DFT results

DFT (PBE) predicts that Ga3Al2N5 [I-4m2] (+1.5% uniaxial strain along [001]) has a harmonic average of the effective mass of holes over crystal directions of 0.496 mₑ, an elastic strain energy of 1.314 meV atom⁻¹ and a tension-positive uniaxial stress of 2.582 GPa.
DFT-LDA predicts that ScSbSe2Te [R3m, No. 160] has a harmonic average of the effective mass of holes over crystal directions of 0.679 mₑ, a G_VRH of 23.55 GPa, a VRH Young's modulus of 58.98 GPa, a C11 of 89.05 GPa and a C12 of 29.71 GPa.
LAK predicts that the lithium lutetium scandium sulfide LiLu4ScS8 [F-43m, No. 216] (at the lattice parameters of LiLu4AlS8) has a harmonic average of the effective mass of holes over crystal directions of 0.757 mₑ.
DFT (PBE) predicts that CsBrF [I4/mmm] (-1.5% biaxial strain in the (001) plane) (remark: doubtful) has a harmonic average of the effective mass of holes over crystal directions of 2.705 mₑ.
DFT-LDA gives the yttrium indium aluminum nitride YInAl2N4 [C2/m, No. 12] (remark: doubtful) a harmonic average of the effective mass of holes over crystal directions of 1.008 mₑ.
DFT (PBEsol) gives the barium strontium titanium oxide BaSrTi2O6 [Fm-3m, No. 225] (+1.5% isotropic strain within the (001) plane) (remark: doubtful) a harmonic average of the effective mass of holes over crystal directions of 1.145 mₑ.
TPSS gives KNiPS4 [P4_2/mnm, No. 136] (+1% isotropic strain within the (001) plane) (remark: doubtful) a harmonic average of the effective mass of holes over crystal directions of 4.635 mₑ.
BLYP gives the zinc scandium aluminum oxide Zn2ScAl3O8 [R-3m, No. 166] a harmonic average of the effective mass of holes over crystal directions of 1.374 mₑ.
vdW-DF-cx gives the barium zirconium tin oxide Ba4Zr3SnO12 [P4/mmm, No. 123] (-2% isotropic strain within the (001) plane) a harmonic average of the effective mass of holes over crystal directions of 1.576 mₑ.
DFT (PBE) gives Mg2SnSiO6 [R3, No. 146] (remark: doubtful) a harmonic average of the effective mass of holes over crystal directions of 2.157 mₑ.
rev-vdW-DF2 gives the tungsten chromium oxide WCrO6 [P2_1/m, No. 11] a harmonic average of the effective mass of holes over crystal directions of 1.724 mₑ.
PBE+D3(BJ) predicts that W4S7Se [P3m1, No. 156] (-0.5% isotropic strain within the (0001) plane) has a harmonic average of the effective mass of holes over crystal directions of 0.840 mₑ, an elastic strain energy of 0.874 meV atom⁻¹ and a direction-averaged in-plane stress σ_ip (positive for tension) of -1.474 GPa.
DFT (PBEsol) gives the barium platinum fluoride BaPtF6 [R-3, No. 148] (remark: doubtful) a harmonic average of the effective mass of holes over crystal directions of 4.268 mₑ.
DFT (PBEsol) gives the gallium aluminum nitride Ga5AlN6 [R3, No. 146] a harmonic average of the effective mass of holes over crystal directions of 0.470 mₑ, a G_VRH of 108.7 GPa, a VRH Young's modulus of 274.1 GPa, a C11 of 349.3 GPa and a C12 of 129.6 GPa.
WC predicts that SnGeO4 [P2/c, No. 13] (+1% isotropic strain within the (001) plane) (remark: doubtful) has a harmonic average of the effective mass of holes over crystal directions of 3.711 mₑ.
PBE+D3(BJ) predicts that InGa3Se3S [P3m1, No. 156] ((0001) in-plane biaxial strain of +2%, no out-of-plane cell relaxation) has a harmonic average of the effective mass of holes over crystal directions of 0.201 mₑ, an elastic strain energy of 6.511 meV atom⁻¹ and a direction-averaged in-plane stress σ_ip (positive for tension) of 2.008 GPa.
RPBE gives the scandium gallium aluminum nitride Sc3Ga2Al3N8 [P3m1, No. 156] a harmonic average of the effective mass of holes over crystal directions of 0.637 mₑ.
AM05 gives high tridymite (SiO2) ((0001) in-plane biaxial strain of +2.4%, no out-of-plane cell relaxation) (remark: doubtful) a harmonic average of the effective mass of holes over crystal directions of 1.481 mₑ.
DFT (PBE) predicts that the strontium magnesium germanide SrMgGe [F-43m, No. 216] (at the lattice parameters of CaMgGe) has a harmonic average of the effective mass of holes over crystal directions of 0.499 mₑ.
DFT-LDA gives the zinc aluminum selenide ZnAl2Se4 [I-4, No. 82] (remark: doubtful) a harmonic average of the effective mass of holes over crystal directions of 0.398 mₑ.
optB88-vdW predicts that monoclinic InSe has a harmonic average of the effective mass of holes over crystal directions of 0.270 mₑ. In the lab, InSe (γ, R3m) shows a hole mass of 0.17 m_e (along c, photoluminescence).
r2SCAN+rVV10 gives the yttrium scandium nitride YScN2 [P3m1, No. 156] a harmonic average of the effective mass of holes over crystal directions of 0.367 mₑ.
optB88-vdW predicts that SnSi4C5 [R3m] has a harmonic average of the effective mass of holes over crystal directions of 0.615 mₑ.
mBJ predicts that H2ZnSO5 [P-1, No. 2] (-1.2% isotropic strain within the (100) plane) (remark: doubtful: the differences between the cells may be largely numerical noise or rounding) has a harmonic average of the effective mass of holes over crystal directions of 2.132 mₑ.